an isolated pair of neutral Li and Si atoms, lowest electronic state found, relative to the separate atoms by scalar-relativistic CCSD(T) (remark: not checked against measurements) → interaction energy at a separation of 1.2 Å 8.455 eV, interaction energy at a separation of 1.3 Å 6.107 eV, interaction energy at a separation of 1.4 Å 4.336 eV, interaction energy at a separation of 1.5 Å 2.671 eV, interaction energy at a separation of 1.6 Å 1.296 eV, interaction energy at a separation of 1.8 Å -0.476 eV
NiCp adsorbed on Ni/Si-terminated NiSi(111) by r2SCAN+rVV10//rev-vdW-DF2 (remark: the same calculation in rev-vdW-DF2 missed its lab check) → formation energy referenced to solid Ni and gas-phase CH$_4$ and H$_2$ 4.61 eV
sinoite (disilicon dinitride oxide), P replacing Si, charge -2, spin 1/2, about C1 symmetry, nucleus: Si with 1 O at 1.62 Å and 3 N at 1.71 to 1.72 Å, 2.73 Å from the atom with the most spin by PBEsol on HSE06 geometries (remark: this charge is never the stable one) → spin density integrated over the atom's Voronoi cell 0.011 electrons
CH$_2$CO* dissociation to CHCO* + H* at the (111) surface of platinum by rev-vdW-DF2 (remark: this method missed its lab check) → E$_a$ from the adsorbed reactant 0.71 eV, E$_{TS}$ relative to the gas-phase reactant -1.14 eV